Simulation summary

formula & case & theory & remark & overall barrier (largest rise from any state to a later one, desorption included) [eV] \\
\hline
β-Si3N4(0001) with 6.0 NH2 and 6.0 NH per nm² & etch step (*N)2(*NH)Si(NH2) + HF(g) + H2O(g) → (*N)2SiF(NH2)···*NH2 + H2O(g) (HF adding across the Si-N back bond (to *NH), with H2O as the proton's relay), 1.50 nm² cell & RPBE//r2SCAN+rVV10 & r2SCAN+rVV10 missed its lab check on barriers; a better way to the gas may need less; a lower path may exist & 1.72 \\
α-cristobalite SiO$_2$(101) surface with a single-silanol density of 4.9 nm⁻² & reaction O-WF5* + N2H4 → O-WF4(NHNH2)* + HF (co-reactant's ligand exchange; following O-H* + WF6 → O-WF5* + HF; the grafted W is bonded to one O of the surface), A = 1.63 nm² per surface cell & HSE06-D3(BJ)//r2SCAN+rVV10 & r2SCAN+rVV10 missed its lab check on barriers; a higher saddle may lie on the way; a lower path may exist; the path ends above the lowest product, and the step's own rise may be far lower & 1.40 \\